Calculated properties

InGaZnO4 in a low-density amorphous state at 5.53 g/cm³, Zn atom (bonded to 5 O; 3.64 Å from the defect) at interstitial H (charge -1; as a hydroxyl; nearest metals Ga at 2.4 Å, Zn at 2.5 Å, In at 3.1 Å, Ga at 3.4 Å and Zn at 3.6 Å)
functional: LAK on r2SCAN geometries
remark: such values missed their lab check; a learned potential made the glass; metals trap two of the electrons, and in HSE06 such forms are almost never as stable as charge +1; includes a lasting rearrangement of the glass
electric quadrupole interaction constant C_Q(⁶⁷Zn): 25.9 MHz

free pair of neutral carbon and bismuth atoms, lowest-energy state found, with respect to the isolated atoms
functional: scalar-relativistic MP2
remark: not checked against measurements; lacks spin-orbit coupling, which matters here
pair potential V(r) at r = 0.8 Å: 169.9 eV
pair potential V(r) at r = 0.9 Å: 106.2 eV
pair potential V(r) at r = 1 Å: 67.05 eV
pair potential V(r) at r = 1.1 Å: 41.93 eV
pair potential V(r) at r = 1.2 Å: 25.43 eV
pair potential V(r) at r = 1.3 Å: 14.55 eV

gas-phase ion-pair formation e⁻ + CuH(hfac) → CuH⁺ + hfac⁻ + e⁻, hfac: hexafluoroacetylacetonato
functional: PBE0-D3(BJ)//ωB97X-D3(BJ)
remark: not checked against measurements
thermodynamic threshold energy at 0 K: 8.22 eV

gas-phase reaction HfCl2(OiPr)2 → HfCl2(OiPr) + OiPr
functional: a collision-limit estimate on CCSD(T)//PBE0-D3(BJ)
remark: not checked against measurements
upper limit of log10 k∞ (k∞ in s⁻¹) at 200 °C: -38.6
upper limit of log10 k∞ (k∞ in s⁻¹) at 300 °C: -28.4
upper limit of log10 k∞ (k∞ in s⁻¹) at 400 °C: -21.2

clean Mo(110) surface, reaction Al(iBu)3 → Al(iBu)2* + iBu* (Al(iBu)3 = triisobutylaluminium), 1.54 nm² surface unit cell, gas-phase pressure of 10 Pa
functional: transition-state theory on r2SCAN+rVV10
remark: this method missed its lab check on sticking probabilities
log10 of the site-normalized net reaction rate in s⁻¹ at 150 °C, with competing channels neglected: 4.3
log10 of the site-normalized net reaction rate in s⁻¹ at 250 °C, with competing channels neglected: 4.2
log10 of the site-normalized net reaction rate in s⁻¹ at 350 °C, with competing channels neglected: 4.2
log10 of the site-normalized net reaction rate in s⁻¹ at 450 °C, with competing channels neglected: 4.1

a-Al2O3/a-InGaZnO4 interface with a nearby oxygen vacancy, z = 6.6 Å into a-InGaZnO4 (z = 0 at interface 2), bonding neighbors: 2 Ga, 1 In, 1 Zn
functional: DFT-HSE06
remark: one site in one model; a metastable level; the glass itself may hold the carrier; includes a wider rearrangement of the stack; not converged with the cell's size; this method missed its lab check
E(+1/0) − EV, with EV of amorphous InGaZnO4: 2.25 eV
separation between the amorphous InGaZnO4 conduction-band edge and the +1/0 trap level, EC − Et: 0.37 eV
E(+1/0) − EV, with EV of amorphous Al2O3: 2.19 eV
separation between the amorphous Al2O3 conduction-band edge and the +1/0 trap level, EC − Et: 3.25 eV

2H-aluminum nitride, Na on the Al site (Na_Al), -2 charge state, 1 × 10²⁰ defects per cm³, excluding scattering by free carriers, isotropic average
functional: PBEsol (partly with r2SCAN force constants) + T-matrix and Boltzmann transport
remark: the same calculation in r2SCAN missed its lab check on dopants that give free carriers; the defect's scattering is probably a little low
phonon thermal conductivity at room temperature with defect-induced force-constant changes but no mass difference: 153 W/m-K

reaction H2* + Cl* → HCl* + H* on Ru/Si-terminated CsCl-type RuSi(110)
functional: harmonic transition-state theory on rev-vdW-DF2
remark: this method missed its lab check on barriers
log10 of the forward rate constant in site⁻¹ s⁻¹ at 200 °C and unit coverages: 5.2
log10 of the forward rate constant in site⁻¹ s⁻¹ at 300 °C and unit coverages: 6.4
log10 of the forward rate constant in site⁻¹ s⁻¹ at 400 °C and unit coverages: 7.3
log₁₀(k_−1/s⁻¹), reverse step, per site with θ = 1 for each reacting adsorbate, T = 300 °C: 11.0

Cl atom loss from gaseous GaCl3(CO) to form GaCl2(CO)
functional: B2GP-PLYP-D3(BJ)//ωB97X-D3(BJ)
remark: not checked against measurements
bond dissociation energy at 0 K: 4.26 eV

the Σ33 (714)[11-2] symmetric tilt grain boundary in bcc Nb
functional: DFT-r2SCAN
closest Nb-Nb approach: 2.49 Å

SiO2(101) (α-cristobalite, single SiOH: 4.9 nm⁻²), O atom (in Cl3H2HfO3Sn; bonded to H, Sn and Hf) of the adsorbed product of the step Sn-O-H* + HfCl4 → Sn-O-HfCl3* + HCl (earlier: SnCl4 binds at O-H and loses Cl as HCl, then H2O replaces the grafted group's Cl with OH, releasing HCl (three times)), adsorbate coverage of 0.61 per nm²
functional: HSE06 ΔSCF on r2SCAN+rVV10 geometries
remark: not checked against measurements; the product may have lower forms
O 1s binding energy shift relative to O bonded to 2 H in gas-phase H2O: -1.36 eV

interstitial F in amorphous In-Ga-Zn oxide (In:Ga:Zn = 3:2:1), at a site where it rests at charge -1 as a fluoride ion, with F bonded to In at 2.17 Å, In at 2.17 Å, Fermi level at the conduction band minimum, against ½F2
functional: HSE06 (relaxed in HSE06)
remark: a learned potential made the glass; not checked against measurements; one site in one model
ΔEf (charge -1): -3.47 eV

aqueous-phase Ge–Ge cleavage reaction of GeH(OH)2-GeH3 (a cluster model for Ge) with F⁻, 1 M etchant, 3 more waters treated explicitly, associative channel
functional: B3LYP-D4/C-PCM
remark: this method missed its lab check; ωB97M-V's barriers for Ge and SiGe are far above those from measured etch rates
ΔG at 25 °C from the lower to the upper of the two points defining the ωB97M-V barrier: 135.4 kJ/mol

CH3C(CH3)NH/Rh(111) adsorption system
functional: detailed balance with unit sticking on optB88-vdW//rev-vdW-DF2
remark: the same calculation in rev-vdW-DF2 missed its lab check on binding energies
log10(k_des/s⁻¹) at 200 °C: 2.0
log10(k_des/s⁻¹) at 300 °C: 4.9
log10(k_des/s⁻¹) at 400 °C: 6.9

NH* + O* -> OH* + N* step on the Ni(111) slab
functional: harmonic transition-state theory on rev-vdW-DF2
remark: this method missed its lab check on barriers
log10 of the forward rate constant in site⁻¹ s⁻¹ at 200 °C and unit coverages: -2.1
log10 of the forward rate constant in site⁻¹ s⁻¹ at 300 °C and unit coverages: 0.6
log10 of the forward rate constant in site⁻¹ s⁻¹ at 400 °C and unit coverages: 2.5
log₁₀(k_−1/s⁻¹), reverse step, per site with θ = 1 for each reacting adsorbate, T = 300 °C: 4.7

gas-phase ion-pair formation e⁻ + pyrazine → C4H3N2⁺ (SMILES [c]1cnccn1) + H⁻ + e⁻
functional: B2GP-PLYP-D3(BJ)//ωB97X-D3(BJ)
remark: not checked against measurements
thermodynamic threshold energy at 0 K: 11.94 eV

the reaction CH2C(CH2)NCHC* → CH2C(CH2)N* + CHC* on Ni-terminated δ-Ni2Si(100) (axes b < a < c)
functional: RPBE//rev-vdW-DF2
remark: not checked against measurements; the surface itself rearranges
reaction energy with each species adsorbed separately: -0.05 eV

wurtzite-type Al0.67Sc0.33N with magnesium substituted on 8.33% and titanium on 8.33% of the cation sites, fully relaxed, single Al24Sc16Ti4Mg4N48 SQS, single domain
functional: r2SCAN+rVV10
remark: not checked against measurements
piezoelectric coefficient e31: -0.74 C/m²
piezoelectric coefficient e15: -0.17 C/m²
clamped-film piezoelectric coefficient e31,f: -3.84 C/m²

W(111)/w-AlN(0001)/W(111) capacitor in short circuit, 8 cation planes thick, bcc W strained to fit the film, abrupt single-domain model, at the interface that the polarization points away from
functional: r2SCAN+rVV10
remark: not checked against measurements
interlayer spacing between the last cation layer of the film and the first electrode layer: 2.36 Å
electrode rumpling (first atomic layer): 0.22 Å
Bader charge per unit area of the electrode half nearer the interface: 3.85 e/nm²
mean Bader charge on the outermost nitrogen atoms of the film: -2.16 e
signed distance from the film's outermost cation plane to its outermost nitrogen atom (outward positive): 0.69 Å

the reaction CNH* → NH* + C* on Al-terminated θ-CuAl2(001)
functional: harmonic transition-state theory on optB88-vdW//rev-vdW-DF2
remark: the same calculation in rev-vdW-DF2 missed its lab check on barriers
log10 kf(200 °C) in s⁻¹: 3.7
log10 kf(300 °C) in s⁻¹: 5.4
log10 kf(400 °C) in s⁻¹: 6.5
log₁₀(k_−1/s⁻¹), reverse step, per site with θ = 1 for each reacting adsorbate, T = 300 °C: -7.2

gas-phase dissociation PO(OMe)2⁺ → PO(OMe)⁺ + OCH3
functional: ωB97M-V//ωB97X-D3(BJ)
remark: not checked against measurements
energy change on dissociation at 0 K: 4.98 eV

bare TiN(100) versus amorphous Al2O3 with 7.2 OH per nm², initial uptake of bis(ethylbenzene)molybdenum after the inhibitor (dimethylamino)trimethylsilane (100 Pa; a full layer wherever it stays), precursor at 10 Pa
functional: transition-state theory on optB88-vdW//r2SCAN+rVV10 (no better than guessing on published processes)
remark: r2SCAN+rVV10 missed its lab check on sticking probabilities; first steps on ideal surfaces, not a film's selectivity; one patch of a glass that a learned potential made; the limits are for a further step that takes 1 s or no time; the slab has a lower form; this approach missed its lab check on selectivity
lower bound on log10 of the TiN(100):Al2O3 uptake-rate ratio at 150 °C: 39.3
upper limit of log10 of the uptake rate on TiN(100) over that on Al2O3 at 150 °C: 45.5

O vacancy holding two H in amorphous In-Ga-Zn oxide (In:Ga:Zn = 10:1:1)
functional: HSE06 (relaxed in HSE06)
remark: a learned potential made the glass; not checked against measurements; a larger cell would probably lower r2SCAN's barrier at most sites
standard deviation among sites of the lowest energy barrier for two metal-bonded hydrogen atoms to combine into H2 in a single hop (charge 0): 0.32 eV

zinc-blende boron phosphide, interstitial H atom (H_i)
functional: DD-RSH-CAM
nearest-neighbour H–B distance, charge state +1: 1.26 Å
nearest-neighbour H–B distance, charge state 0: 1.23 Å

MoF3 adsorbed on Si-terminated hexagonal MoSi2(10-11)
functional: detailed balance with unit sticking on optB88-vdW//rev-vdW-DF2
remark: the same calculation in rev-vdW-DF2 missed its lab check on binding energies; the surface itself rearranges; a bond is so stretched that an adsorbate may be little more than its pieces; some starts fell apart, so it may be short-lived
log10(k_des/s⁻¹) at 200 °C: -22.8
log10(k_des/s⁻¹) at 300 °C: -15.8
log10(k_des/s⁻¹) at 400 °C: -10.9

amorphous Al2O3 with 7.2 × 10¹⁴ F atoms/cm², etch step *AlF + HF(g) → *AlF-F + H (on 1 O) (HF splitting its H-F bond), at a site with one Al that starts bonded to F at 1.78, O at 1.80, O at 1.88, O at 1.88 and O at 1.88 Å, 1.11 nm² cell
functional: transition-state theory on RPBE//r2SCAN+rVV10
remark: not checked against measurements; a lower path may exist; a surface atom is also pulled from its site; one patch of a glass that a learned potential made; one site of one small amorphous model; the surface is metastable, as it has a lower form
log10 of the rate constant in s⁻¹ for passage from the adsorbed state through the TS at 25 °C: 5.4
log10 of the rate constant in s⁻¹ for passage from the adsorbed state through the TS at 250 °C: 8.7
log10 of the rate constant in s⁻¹ for passage from the adsorbed state through the TS at 600 °C: 10.5

BMe3 adsorbed on hydroxylated monoclinic HfO2(-111), with 2.3 terminal OH and 2.3 bridging OH per nm², coverage 0.76 × 10¹⁴ cm⁻², molecular state
functional: RPBE-D3//r2SCAN+rVV10
remark: not checked against measurements
Ead (negative values indicate attraction to the surface): -0.76 eV

HfF4(100) with one added HfF4 unit, ligand transfer F* + Hhfac → hfac* + HF, which hands hfac to the added Hf atom (originally bonded to 6 F), 1.52 nm² cell
functional: HSE06-D3(BJ)//r2SCAN+rVV10
remark: r2SCAN+rVV10 missed its lab check on barriers; a lower path may exist; the product has a lower form
Ea,overall (largest rise from any state to a later one, incl. desorption): 1.00 eV

an adlayer of EtCp on Co/Si-terminated CoSi(100), 1.56 nm² cell
functional: rev-vdW-DF2
remark: lies above a mixture of thinner and denser layers in rev-vdW-DF2
work function at a coverage of 3.2 per nm²: 4.12 eV
mean Bader charge per adsorbate at 3.2 per nm²: -0.55 e

clean AlAs(110), band of the antisymmetric deformation of CH3 bonded to C (6 modes per cell) at the reacting site after the step AsH2C(CH3)3(g) → AsHC(CH3)3* + H* (at two bonded surface atoms (bare Al and bare As)), A_cell = 1.4 nm²
functional: rev-vdW-DF2
remark: not checked against measurements; the product may have lower forms
IR band intensity per simulation cell (electric field along the surface normal): 4.6 km/mol

scandium trialuminide (space group Pm-3m, No. 221), Ar bound to the Sc vacancy, nearest neighbors of Ar: 12 Al
functional: DFT-r2SCAN
q_Bader(Ar): -0.36 e
argon atomic volume V from Bader partitioning: 17.0 Å³

gas-phase abstraction Ir(acac)(CO)2 + OH → Ir(CH3C(O)CHC(CH2)O)(CO)2 + H2O, acac: acetylacetonate
functional: transition-state theory with Eckart tunneling on PW6B95-D3(BJ)//ωB97X-D3(BJ)
remark: not checked against measurements
log₁₀ of the rate coefficient in cm³ molecule⁻¹ s⁻¹ at 100 °C in the high-pressure limit: -11.9
log₁₀ of the rate coefficient in cm³ molecule⁻¹ s⁻¹ at 200 °C in the high-pressure limit: -12.0
log₁₀ of the rate coefficient in cm³ molecule⁻¹ s⁻¹ at 300 °C in the high-pressure limit: -12.1
log₁₀ of the rate coefficient in cm³ molecule⁻¹ s⁻¹ at 400 °C in the high-pressure limit: -12.1